Computed values

TiWC [P3m1] was studied in PBE, where its density of states N(E) averaged over approximately EF ± 0.2 eV equals 0.327 states/eV per atom and its mean Fermi velocity ⟨vF⟩ equals 2.189 10⁵ m/s. Within LDA, AuCu3-type YIn3 [Pm-3m] (under biaxial strain of +1% in the (001) plane, other dimensions fixed) is found to have a density of states N(E) averaged over approximately EF ± 0.2 eV of 0.440 states/eV per atom and a mean Fermi velocity ⟨vF⟩ of 7.433 10⁵ m/s. VZrTiN3 [I4mm] was studied in r2SCAN, where its density of states N(E) averaged over approximately EF ± 0.2 eV equals 0.525 states/eV per atom. Within PBEsol, Ti2CSn MAX phase [P6_3/mmc] is found to have a density of states N(E) averaged over approximately EF ± 0.2 eV of 0.445 states/eV per atom. Within PBEsol, CrB-type CaSi [Cmcm] is found to have a density of states N(E) averaged over approximately EF ± 0.2 eV of 0.462 states/eV per atom, a mean Fermi velocity ⟨vF⟩ of 3.464 10⁵ m/s, a polarization-averaged intraband plasma energy of 3.033 eV and a product of resistivity and electron mean free path, averaged over directions of 24.09 10⁻¹⁶ Ω m². B2 MgAu (-0.8% axial strain in the [001] direction) was studied in PBEsol, where its density of states N(E) averaged over approximately EF ± 0.2 eV equals 0.271 states/eV per atom, its mean Fermi velocity ⟨vF⟩ equals 13.04 10⁵ m/s, its polarization-averaged intraband plasma energy equals 8.821 eV, its unscreened plasma energy in the basal plane equals 8.833 eV, its intraband plasma frequency ωp (E ∥ c) equals 8.798 eV and its product of resistivity and electron mean free path, averaged over directions equals 8.741 10⁻¹⁶ Ω m². Within LDA, Heusler ZrNi2In [Fm-3m] is found to have a density of states N(E) averaged over approximately EF ± 0.2 eV of 0.775 states/eV per atom and a mean Fermi velocity ⟨vF⟩ of 3.444 10⁵ m/s. Within PBE, Ti2AlC MAX phase [P6_3/mmc] ((0001) biaxial strain, ε = +1%) is found to have a density of states N(E) averaged over approximately EF ± 0.2 eV of 0.332 states/eV per atom. CaAl2Ge2 [P-3m1] was studied in PBEsol, where its density of states N(E) averaged over approximately EF ± 0.2 eV equals 0.122 states/eV per atom, its polarization-averaged intraband plasma energy equals 2.030 eV, its intraband plasma frequency ωp (E ∥ c) equals 1.547 eV, its product of resistivity and electron mean free path, averaged over directions equals 63.50 10⁻¹⁶ Ω m², its in-plane ρλ product equals 54.91 10⁻¹⁶ Ω m² and its c-axis resistivity–mean free path product equals 92.44 10⁻¹⁶ Ω m². Within PBE, B2 IrAl [Pm-3m] (remark: doubtful) is found to have a density of states N(E) averaged over approximately EF ± 0.2 eV of 0.286 states/eV per atom. alpha-hafnium ((0001) biaxial strain, ε = +2%) was studied in PBE, where its density of states N(E) averaged over approximately EF ± 0.2 eV equals 0.753 states/eV per atom, its mean Fermi velocity ⟨vF⟩ equals 4.168 10⁵ m/s, its strain energy Es equals 11.28 meV per atom and its average of the two in-plane principal stresses (tension taken as positive) equals 3.894 GPa. ScCd [Pm-3m] (on the lattice of AgCd) was studied in RPBE, where its density of states N(E) averaged over approximately EF ± 0.2 eV equals 1.038 states/eV per atom, its mean Fermi velocity ⟨vF⟩ equals 3.316 10⁵ m/s, its polarization-averaged intraband plasma energy equals 4.211 eV and its product of resistivity and electron mean free path, averaged over directions equals 11.07 10⁻¹⁶ Ω m². Within PBEsol, RhCuTi2 [P4/mmm] (lattice fixed to that of RhCuAl2) is found to have a density of states N(E) averaged over approximately EF ± 0.2 eV of 1.090 states/eV per atom, a polarization-averaged intraband plasma energy of 4.872 eV, an unscreened plasma energy in the basal plane of 5.136 eV, an intraband plasma frequency ωp (E ∥ c) of 4.298 eV, a product of resistivity and electron mean free path, averaged over directions of 7.383 10⁻¹⁶ Ω m² and an in-plane ρλ product of 7.104 10⁻¹⁶ Ω m². NbTi3N4 [P4/mmm] (lattice fixed to that of HfTi3N4) was studied in r2SCAN, where its density of states N(E) averaged over approximately EF ± 0.2 eV equals 0.428 states/eV per atom. rocksalt scandium nitride [Fm-3m] was studied in PW91, where its density of states N(E) averaged over approximately EF ± 0.2 eV equals 0.020 states/eV per atom. Hf2TiC2N [P3m1] was studied in PBEsol, where its density of states N(E) averaged over approximately EF ± 0.2 eV equals 0.212 states/eV per atom, its Hill-averaged shear modulus GH equals 195.6 GPa, its E_VRH equals 468.9 GPa, its single-crystal elastic constant C11 equals 515.5 GPa, its single-crystal elastic constant C12 equals 129.8 GPa and its single-crystal elastic constant C13 equals 133.4 GPa.